Calculated properties

compound & symmetry & system & method & remark & E$_{surf}$ [J/m^2] \\
\hline
CuTe$_2$Y(0001) & No. 156 & - & r2SCAN & may be polar & 0.28 \\
CLu$_2$MnN$_2$O$_3$(0001) & No. 187 & - & r²SCAN+rVV10 & - & 0.76 \\
Mn$_4$Ta$_3$Zr(211) & No. 229 & no spin & r2SCAN & - & 3.29 \\
HfLa$_2$O$_5$(001) & No. 14 & - & r2SCAN & - & 1.26 \\
Mn$_4$Nb$_3$Sb$_4$Zr(310) & No. 215 & - & PBEsol & - & 1.85 \\
manganese germanium nitride(001) & No. 33 & - & r2SCAN & may be polar & 1.72 \\
CoSi$_2$Y(103) & No. 71 & no spin & r2SCAN & - & 1.49 \\
LiTlBr4 & I-4 & (121) surface & r²SCAN+rVV10 & perhaps lowered by a distortion & 0.23 \\